## Tl3Zr on amorphous Al2O3
DFT (r2SCAN) results
remark: a learned potential made the glass
Φ_m,vac (separated metal slab): 3.54 eV
work per unit area to separate the interface without relaxation: 0.479 J m-2